Within DFT (LDA), Ca2O6ScV (space group I4/m) (biaxially strained by +2% in the (001) plane, cell otherwise fixed) is found to have an energy relative to the unstrained cell of 10.13 meV/atom and a mean in-plane stress, positive in tension of 7.100 GPa.
Within DFT-r2SCAN, Cd5Hg2SeTe6 (space group Imm2) (+3% biaxial strain in the (001) plane) is found to have an energy relative to the unstrained cell of 7.086 meV/atom and a mean in-plane stress, positive in tension of 1.075 GPa.
beta-silver telluride (space group P2_1/c) ((010) biaxial strain, ε = -4.5%) was studied in DFT-r2SCAN, where its energy relative to the unstrained cell equals 31.92 meV/atom and its mean in-plane stress, positive in tension equals -4.969 GPa.
Within DFT (LDA), ordered Mg0.4Zn0.6O (space group Imm2) ((001) biaxial strain, ε = -1.5%) is found to have an energy relative to the unstrained cell of 1.446 meV/atom and a mean in-plane stress, positive in tension of -1.365 GPa.
Within DFT-PBE, scheelite hafnium germanate (uniaxial strain ∥ [110]: +1.5%) is found to have an energy relative to the unstrained cell of 1.931 meV/atom and a uniaxial stress, positive in tension of 3.894 GPa.
ordered SnSe0.5Te0.5 (space group P4/mmm) ((100) biaxial strain, ε = +0.75%) was studied in r2SCAN+rVV10, where its energy relative to the unstrained cell equals 0.973 meV/atom and its mean in-plane stress, positive in tension equals 0.735 GPa.
Within MACE-MPA-0 (machine-learned potential), PtRu3 (space group R-3m) (-4.5% uniaxial strain along [1-100], other dimensions held) is found to have an energy relative to the unstrained cell of 58.37 meV/atom and a uniaxial stress, positive in tension of -30.14 GPa.
Within PET-MAD-S 1.6 (machine-learned potential), AlNO4 (space group P3121) (+1.5% shear strain between [0001] and [1-100]) is found to have an energy relative to the unstrained cell of 0.391 meV/atom and a shear stress of 0.849 GPa.
Within rigid-ion Morse (force field), Li2Al2SiGe3O12 (space group P1) (+1.6% uniaxial strain along [100]) is found to have an energy relative to the unstrained cell of 1.221 meV/atom and a uniaxial stress, positive in tension of 2.313 GPa.
rhombohedral Sb (space group R-3m) (-2% biaxial strain in the (10-10) plane) was studied in PET-OMat-S (machine-learned potential), where its energy relative to the unstrained cell equals 4.071 meV/atom and its mean in-plane stress, positive in tension equals -1.107 GPa.
γ-silver iodide ((001) biaxial strain, ε = -3%) was studied in DFT-PBE, where its energy relative to the unstrained cell equals 3.687 meV/atom and its mean in-plane stress, positive in tension equals -0.545 GPa.
BrIPb (space group R3m) ((0001) biaxial strain, ε = -1.2%) was studied in rev-vdW-DF2, where its energy relative to the unstrained cell equals 0.981 meV/atom and its mean in-plane stress, positive in tension equals -0.323 GPa.
A freestanding sheet of Se6SnTiZr (isotropic in-plane strain of +2.4%) was studied in DFT-r2SCAN, where its energy relative to the unstrained cell equals 11.38 meV/atom and its mean in-plane stress, positive in tension equals 1.770 N/m.
Within GFN1-xTB (tight binding), ordered Si0.5Ge0.5 (space group Pm) ((001) biaxial strain, ε = +1%) is found to have an energy relative to the unstrained cell of 2.260 meV/atom and a mean in-plane stress, positive in tension of 1.540 GPa.
Al2As7Ga2In3 (space group R3m) ((0001) biaxial strain, ε = +1%) was studied in PET-OMat-S (machine-learned potential), where its energy relative to the unstrained cell equals 1.882 meV/atom and its mean in-plane stress, positive in tension equals 1.148 GPa.
Within SevenNet-l3i5 (machine-learned potential), alpha-PbO2-type magnesium hydride ((001) biaxial strain, ε = -2%) is found to have an energy relative to the unstrained cell of 2.235 meV/atom and a mean in-plane stress, positive in tension of -1.834 GPa.